With HSE06 + transition-state theory with r2SCAN prefactors, we obtain for H_i defect in amorphous In-Sn-Zn oxide, cation ratio In:Sn:Zn = 1:1:1 (number of atoms: 150, sample index: 3) (remark: a learned potential made the glass; the activation energy is too high, to judge by measurements on In-Ga-Zn oxides) an activation energy of the defect's diffusivity (charge +1, 100 to 400 °C) of 1.00 eV and a log10 of the diffusivity's Arrhenius prefactor in cm²/s (charge +1, 100 to 400 °C) of -3.1.